Calculated properties

HfO2 in Pca21, vacancy of O next to a vacancy of O, charge +1, spin 1/2, on the O site with 3 Hf at a mean 2.10 Å and the O site with 4 Hf at a mean 2.18 Å, about C1 symmetry, nucleus: Hf with 6 O at 2.03 to 2.20 Å, 5.12 Å from the atom with the most spin by PBEsol on HSE06 geometries (remark: hardly checked against measurements for such a metal; the electron may be partly the host's own; the orbital term is left out, and may be large; the isotropic part lacks core polarization) -> isotropic hyperfine coupling constant of ¹⁷⁷Hf 14.7 MHz, axial hyperfine constant b of hafnium-177 with A∥ = a + 2b 1.21 MHz